Calculated properties

crystal  space group  system  functional  remark  energy of substitution [eV]
CaNi2O5  Pmmn  Pt substituting for Ni, 1 in 8  PBEsol  -  1.69
RbCdCrCl6  P312  point defect Ti_Cr, substituted fraction x = 1/6  r2SCAN  -  -1.63
Bi3InS6  Cm  point defect Zn_Bi (site 3 of 3), substituted fraction x = 1/9  r2SCAN+rVV10  -  0.39
N5S5Cl  C2/c  C substituting for N (site 1 of 3), 1 in 20  r2SCAN+D3(BJ)-ATM  -  2.17
fergusonite-type europium orthotantalate  -  point defect F_O (3-fold site), substituted fraction x = 1/16  r2SCAN  -  -2.00
orthorhombic perovskite potassium manganese fluoride  Pnma  point defect Ni_Mn, substituted fraction x = 1/8  r2SCAN  not the ground state  1.91
Ta3RuSe8  Cm  point defect As_Se (site 2 of 4), substituted fraction x = 1/16  r2SCAN+rVV10  -  1.64
PdHgRh2O6  Cmmm  point defect F_O (2-fold site), substituted fraction x = 1/18  rMS-RPBEl  doubtful: it includes the strain energy of another functional's geometry  -1.36
MoNi2Si3  R3m  point defect Sb_Si (site 2 of 3), substituted fraction x = 1/12  SevenNet-l3i5 (machine-learned potential)  -  0.96
Ti6VSb2  P-62m  point defect Pb_Sb, substituted fraction x = 1/6  PET-OMAD-S (machine-learned potential)  -  1.33
Ba2ZnAs2  C2/c  point defect Ga_Zn, substituted fraction x = 1/6  SevenNet-0+D3(BJ) (machine-learned potential)  -  -0.04
HfZrNb2N4  P3m1  point defect W_Nb (site 1 of 2), substituted fraction x = 1/8  r2SCAN+SOC  doubtful: it includes the strain energy of another functional's geometry  2.35